First-principles data

Crystal  Space group  Case  Method  Volume [Å³/atom]
tetragonal Pt₂Zr₂Ca  I4/mmm, tetragonal  -  rVV10  23.9
ScPtPd2  P4/mmm  at 10 GPa  MACE-MPA-0 (machine-learned potential)  15.4
monoclinic CuRhTi  C2/c, monoclinic  +3% (010) biaxial strain  r²SCAN+D3(BJ)-ATM  14.2
tetragonal AlZn₂AgSe₄  I4̄2m, tetragonal  -  LDA  22.4
rhombohedral In₄NiPd₂  R3̄m, rhombohedral  -  HSE12s+SOC  20.2
tetragonal nickel thiogallate (NiGa₂S₄)  I4̄, tetragonal  -  LDA  18.7
Ga6PAs5  C222  -  GFN1-xTB (tight binding)  23.8
tetragonal RuNb₅  P4/mmm, tetragonal  -  SevenNet-l3i5 (machine-learned potential)  17.5